Calculated properties

compound & space group & theory & lowest optical phonon at the zone centre (negative if imaginary) [cm⁻¹] \\
\hline
triclinic Cd₂Ga₂Sn₃ & P1̄, #2 & r²SCAN & 34.19 \\
trigonal AgCo₄Ti₃ & P3m1, #156 & PET-OMat-S (machine-learned potential) & -38.55 \\
tetragonal B₂Co₂Fe & P4/mbm, #127 & GGA-PBEsol & 93.48 \\
rhombohedral BiCsNa₂ & R3̄m, #166 & r²SCAN & 30.89 \\